DFT results

Formula & Case & Method & Remark & TS energy shift, covered minus clean surface, gas-referenced [eV] \\
\hline
N2H4* → NH2NH* + H* on ethylbenzene-precovered Ru(10-15) (1.8 molecules/nm²) & 1.69 nm² cell, PhEt: ethylbenzene & r²SCAN+rVV10//rev-vdW-DF2 & the same calculation in rev-vdW-DF2 missed its lab check on clean surfaces' barriers; the clean surface's cell may differ in width & 0.67 \\